- amorphous In-Ga-Zn-O (In:Ga:Zn = 2:3:1), O atom (bonded to 1 In and 2 Ga; 3.93 Å from the defect) at an O vacancy (charge +2; the missing O was bonded to 3 In; nearest metals In at 2.2 Å, In at 2.4 Å, In at 2.7 Å, Ga at 2.8 Å and Zn at 3.3 Å): r2SCAN (remark: not checked against measurements; a learned potential made the glass; without the cell's charged background, about 0.2 eV higher per unit of positive charge; with the core hole its sign may differ) ΔEB(O 1s, initial state) with respect to the pristine-film O average 0.09 eV, O 1s binding energy shift in the initial-state approximation, relative to the same atom without the defect -0.17 eV